At the r2SCAN meta-GGA level, LaPbSOCl (Pm) (remark: doubtful: the cell and its end members may not have kept one structure) shows a LaPbO2Cl–LaPbS2Cl mixing energy (P21/m endmembers as reference) of 47.01 meV/atom.